| Compound | Space group | System | Method | Lowest of the three local vibrational mode energies of P (host atoms fixed) [meV] | Energy quantum of the second-highest of the three localised phosphorus vibrations with the host held fixed [meV] | Highest of the three localised-mode energies of phosphorus (frozen host) [meV] |
|---|---|---|---|---|---|---|
| cubic Ni3Si | Pm-3m, No. 221 | diffusion of interstitial P, kick-out of Ni by P, highest saddle point for 3D diffusion, P coordinated by 8 Ni and 4 Si, host Ni atoms displaced from their lattice sites | r²SCAN | 32 | 40 | 50 |
| tetragonal TiAlN2 | I4_1/amd, No. 141 | P bound to the Ti vacancy, P coordinated to 3 N, one Al atom shifted from its own site onto the Ti sublattice | r²SCAN | 47 | 49 | 50 |
| PtAl2 | Fm-3m | interstitial P, most stable site, P takes a site of Pt and pushes that atom out, P next to 8 Al, host Pt displaced off the lattice sites | r²SCAN | 28 | 28 | 30 |
| orthorhombic TiSi2 | Cmcm, No. 63 | P in an interstitial position (P_i), secondary low-energy P kick-out site at Si, neighbours 3 Si + 4 Ti, off-site Si relaxation, 0.35 Å from the nearest ideal Si site | r²SCAN | 29 | 34 | 49 |